Calculated properties

The point defect W(Ta) in BaTa₂O₆ (space group P3̄1m, trigonal) (growth conditions giving the lowest defect formation energy) was studied in r2SCAN with HSE06 band edges, where its defect formation energy of the +1 charge state for EF at the valence band edge equals -3.01 eV, its defect formation energy of the 0 charge state for EF at the valence band edge equals 0.97 eV, its defect formation energy of the -1 charge state for EF at the valence band edge equals 5.42 eV, its defect formation energy of the -2 charge state for EF at the valence band edge equals 10.68 eV and its defect formation energy of the -3 charge state for EF at the valence band edge equals 16.58 eV. Within r2SCAN with HSE06 band edges, the point defect F(O) in Ba₂SrO₃ (space group Immm, orthorhombic) (Wyckoff position 4j (0.5, 0, 0.15), chemical potential limit giving the lowest defect formation energy) (remark: further charges may be stable) is found to have a defect formation energy of the 0 charge state for EF at the valence band edge of 0.48 eV. The point defect Mn(Cu) in CuGa₃As₂Se₂ (space group P4̄m2, tetragonal) (growth conditions giving the lowest defect formation energy) was studied in r2SCAN with HSE06 band edges (remark: further charges may be stable), where its defect formation energy of the +1 charge state for EF at the valence band edge equals -0.27 eV. Within r2SCAN with HSE06 band edges, the point defect Mg(In) in InF₃ (space group R3̄c, rhombohedral) (growth conditions giving the lowest defect formation energy) (remark: further charges may be stable) is found to have a defect formation energy of the 0 charge state for EF at the valence band edge of 1.15 eV. Within r2SCAN with HSE06 band edges, F on O's site in LaYZn2As2O2 (space group P4mm) (in the growth that favours it most) (remark: further charges may be stable) is found to have a defect formation energy of the +1 charge state for EF at the valence band edge of -0.43 eV. Within r2SCAN with HSE06 band edges, the point defect Nb(Hf) in Hf₂(CN₂)N₂ (space group P3̄m1, trigonal) (host decomposition products as atomic reservoirs) is found to have a defect formation energy of the +1 charge state for EF at the valence band edge of -1.46 eV, a defect formation energy of the 0 charge state for EF at the valence band edge of 1.41 eV, a defect formation energy of the -1 charge state for EF at the valence band edge of 4.48 eV and a defect formation energy of the -3 charge state for EF at the valence band edge of 11.40 eV. Within r2SCAN with HSE06 band edges, the point defect O(S) in Dy₂OS₂ (space group Pnma, orthorhombic) (growth environment most conducive to this defect, lattice site 4c (0.4, 0.25, 0.01)) is found to have a defect formation energy of the +1 charge state for EF at the valence band edge of 1.01 eV and a defect formation energy of the 0 charge state for EF at the valence band edge of 1.24 eV. Within r2SCAN with HSE06 band edges, the point defect Pr(Cd) in ordered Cd₀.₅Zn₀.₅O (space group Pna2₁, orthorhombic) (growth conditions giving the lowest defect formation energy) (remark: further charges may be stable) is found to have a defect formation energy of the 0 charge state for EF at the valence band edge of -0.07 eV. Within r2SCAN with HSE06 band edges, the point defect Sn(Bi) in Bi₂PdZrO₆ (space group C2, monoclinic) (growth conditions giving the lowest defect formation energy) (remark: further charges may be stable) is found to have a defect formation energy of the +1 charge state for EF at the valence band edge of 0.43 eV. F on O's site in Mg2SiO4 (space group Cmc21) (site 4a at 0 0.45 0.98, in the growth that favours it most) was studied in r2SCAN with HSE06 band edges, where its defect formation energy of the +1 charge state for EF at the valence band edge equals -2.97 eV and its defect formation energy of the -1 charge state for EF at the valence band edge equals 8.70 eV. Within r2SCAN with HSE06 band edges, Y on V's site in scheelite-type YVO4 (space group I41/a) (in the growth that favours it most) is found to have a defect formation energy of the +2 charge state for EF at the valence band edge of 1.81 eV, a defect formation energy of the +1 charge state for EF at the valence band edge of 3.19 eV, a defect formation energy of the 0 charge state for EF at the valence band edge of 4.49 eV, a defect formation energy of the -1 charge state for EF at the valence band edge of 5.68 eV and a defect formation energy of the -2 charge state for EF at the valence band edge of 7.38 eV. Within r2SCAN with HSE06 band edges, Mn on Y's site in YAl3N4 (space group Cm) (in the growth that favours it most) (remark: Its formation energy is below zero at every Fermi level, so either the crystal takes up this defect in bulk, or a competing phase that would limit it isn't listed) is found to have a defect formation energy of the 0 charge state for EF at the valence band edge of -0.99 eV and a defect formation energy of the -1 charge state for EF at the valence band edge of 1.45 eV. The point defect Sr(Hf) in Sr₇Hf(BO₃)₆ (space group R3̄, rhombohedral) (growth conditions giving the lowest defect formation energy) was studied in r2SCAN with HSE06 band edges (remark: further charges may be stable), where its defect formation energy of the -1 charge state for EF at the valence band edge equals 3.86 eV and its defect formation energy of the -2 charge state for EF at the valence band edge equals 5.94 eV. Within r2SCAN with HSE06 band edges, the point defect Cl(O) in Ba₃In₂O₆ (space group I4/mmm, tetragonal) (Wyckoff site 4e at 0, 0, 0.3, growth conditions giving the lowest defect formation energy) (remark: further charges may be stable) is found to have a defect formation energy of the +1 charge state for EF at the valence band edge of -0.55 eV and a defect formation energy of the 0 charge state for EF at the valence band edge of 1.54 eV. Cl on O's site in BaZn(CO3)F2 (space group P63/m) (in the growth that favours it most) was studied in r2SCAN with HSE06 band edges (remark: further charges may be stable), where its defect formation energy of the +1 charge state for EF at the valence band edge equals -0.38 eV. The point defect Mn(Cu) in AgCuAl₂Te₄ (space group I4̄, tetragonal) (growth conditions giving the lowest defect formation energy) was studied in r2SCAN+rVV10 with HSE06 band edges, where its defect formation energy of the +1 charge state for EF at the valence band edge equals -0.39 eV and its defect formation energy of the 0 charge state for EF at the valence band edge equals 1.37 eV.